r²SCAN gives scheelite-type PbWO₄ a static dielectric constant of 23.9. As measured, it has a static permittivity of 21.4 (ceramic, microwave frequency).
r²SCAN predicts that Ba₂EuSbO₆ (Fm3̄m, No. 225) has a Eu spin moment of 5.90 μB.